DFT results

With HISS+SOC, we obtain for a nanosheet of trigonal PoBiBr (space group #156) (3-layer) (remark: doubtful) an IP of 4.56 eV.
Calculations on the (10-10) surface of Zn6Se5Te (space group P31m) (12.1 Å film) with r2SCAN yield an IP of 5.89 eV.
With HSE06, we obtain for tetragonal MgRbSb(100) (space group #129) (21.8 Å thin film) an IP of 3.72 eV.
Calculations on monoclinic CdBa₂B₂O₆(100) (space group #12) (8.5 Å thin film) with r2SCAN yield an IP of 4.29 eV.